DFT results

crystal; symmetry; system; method; remark; result
cubic VPd₃; Pm3̄m; -; DFT-PBEsol; -; "density of states within about 0.4 eV of the Fermi level 1.005 states/eV per atom; spin polarisation near the Fermi level 75.94 %; largest spin moment on one atom 1.321 μB"
trigonal Ba₃ScBi₂O₉; P3̄m1; In substituting for Bi, 1 out of 4; SCAN; doubtful: the average over energy may be far from the value at the Fermi level itself, and can even change the other way; density of states within about 0.4 eV of the Fermi level 0.170 states/eV per atom
tetragonal ordered Zr₀.₂₅Ti₀.₇₅Au; P4mm; -; DFT (r2SCAN); -; density of states within about 0.4 eV of the Fermi level 0.546 states/eV per atom
trigonal TaWMo₃N₅; P3m1; Hf substituting for W, 1 out of 4; OFR2; -; density of states within about 0.4 eV of the Fermi level 0.454 states/eV per atom
HfZrMoN3; P-6m2; -; r2SCAN+SOC; -; density of states within about 0.4 eV of the Fermi level 0.521 states/eV per atom
tetragonal ScTi₄Rh₅; P4/mmm; -; r2SCAN-L; -; density of states within about 0.4 eV of the Fermi level 1.086 states/eV per atom
monoclinic In₄AsP₃S₄; Cm; -; DFT-PBEsol; -; "density of states within about 0.4 eV of the Fermi level 0.127 states/eV per atom; energy of mixing from InAsS and InPS in the P21/m structure -3.382 meV/atom"
orthorhombic Fe₂C (diiron carbide); Pbcm; -; DFT-PBEsol; -; "density of states within about 0.4 eV of the Fermi level 0.831 states/eV per atom; spin polarisation near the Fermi level -26.89 %; largest spin moment on one atom 2.027 μB"
cubic CoNiCuSi; F4̄3m; Au substituting for Co, 1 out of 8; hybrid DFT (HSE06); -; "density of states within about 0.4 eV of the Fermi level 0.283 states/eV per atom; spin polarisation near the Fermi level -10.98 %; largest spin moment on one atom 1.787 μB"
hexagonal ordered CaMg₁.₅Zn₀.₅; P6₃/mmc; neutral vacancy on the Mg sublattice, 36-atom simulation cell; DFT (r2SCAN); -; density of states within about 0.4 eV of the Fermi level 0.558 states/eV per atom
orthorhombic YIrZn; Cmcm; neutral vacancy on the Ir sublattice, 36-atom simulation cell; vdW-DF-cx; -; density of states within about 0.4 eV of the Fermi level 0.506 states/eV per atom
L12 VCo₃; -; Cd substituting for Co, 1 out of 24; TASK; -; density of states within about 0.4 eV of the Fermi level 0.864 states/eV per atom
monoclinic NbSnPt₂S₈; C2/m; neutral interstitial Sn, 24-atom simulation cell; TM; doubtful: the average over energy may be far from the value at the Fermi level itself, and can even change the other way; density of states within about 0.4 eV of the Fermi level 0.345 states/eV per atom
tetragonal Ba₂Au; I4/mmm; La substituting for Ba, 1 out of 18; hybrid DFT (HSE06); -; density of states within about 0.4 eV of the Fermi level 0.797 states/eV per atom
tetragonal Hf₂Si (dihafnium silicide); I4/mcm; Pb substituting for Si, 1 out of 8; optB88-vdW; -; density of states within about 0.4 eV of the Fermi level 0.481 states/eV per atom
tetragonal CoPt₄Ni₂Cu; P4mm; -; vdW-DF-C09; -; "density of states within about 0.4 eV of the Fermi level 1.234 states/eV per atom; spin polarisation near the Fermi level -34.93 %; largest spin moment on one atom 1.863 μB"
romarchite (tin monoxide); -; -; DFT (LDA); -; density of states within about 0.4 eV of the Fermi level 0.060 states/eV per atom
orthorhombic Mg₅AgZn₂; Fmmm; neutral vacancy on the Ag sublattice, 32-atom simulation cell; DFT (r2SCAN); -; density of states within about 0.4 eV of the Fermi level 0.313 states/eV per atom
Ba3Hg10In; C2/m; Ag substituting for Hg (10-fold site), 1 in 20; DFT (r2SCAN); -; density of states within about 0.4 eV of the Fermi level 0.501 states/eV per atom
W2Ir3Zn; P4/mmm; neutral N interstitial, 24-atom cell; DFT-PBEsol; -; density of states within about 0.4 eV of the Fermi level 0.463 states/eV per atom
trigonal Ba₃CaRu₂O₉; P3̄m1; -; OFR2; -; density of states within about 0.4 eV of the Fermi level 0.617 states/eV per atom
V3CrMn; C2/c; -; DFT (r2SCAN); -; density of states within about 0.4 eV of the Fermi level 0.781 states/eV per atom
trigonal BaRu₂O₆; P3̄1m; Cl substituting for O, x_Cl = 16.7%; TPSS; doubtful: the average over energy may be far from the value at the Fermi level itself, and can even change the other way; density of states within about 0.4 eV of the Fermi level 0.558 states/eV per atom
tetragonal YCu₆Ge₂; P4/mmm; neutral B interstitial defect, 36-atom simulation cell; DFT (LDA); -; density of states within about 0.4 eV of the Fermi level 0.322 states/eV per atom